DFT results

N12-SX predicts that the (010) face of KRuO3 (P2_1/c, No. 14) (film thickness 8.2 Å) (remark: doubtful: the cells may be in different spin or electronic states, so their differences needn't come from the stated change) has a net magnetic moment of 0.07 μB/atom.
PBEsol predicts that InFeIr2O7 (Imma, No. 74) (remark: not the ground state) has a net magnetic moment of 0.30 μB/atom.
r²SCAN gives SrCa5Ir2O12 (P1, No. 1) a net magnetic moment of 0.30 μB/atom.
HISS gives the (001) face of YFeF6 (Fm-3m, No. 225) (film thickness 8.2 Å) a net magnetic moment of 0.62 μB/atom.